With harmonic transition-state theory on rev-vdW-DF2, we obtain for the reaction CH<sub>2</sub>CO* → CH<sub>2</sub>* + CO* on Ni-terminated δ-Ni<sub>2</sub>Si(100) (axes b < a < c) (remark: this method missed its lab check on barriers) a log10 of the forward rate constant in s⁻¹ (200 °C) of 11.4, a log10 of the forward rate constant in s⁻¹ (300 °C) of 11.7, a log10 of the forward rate constant in s⁻¹ (400 °C) of 11.9, a log10 of the backward rate constant in s⁻¹ (300 °C, per site at unit coverages) of 6.1 and a log10 of the reaction probability per collision from the gas (300 °C) of 0.0.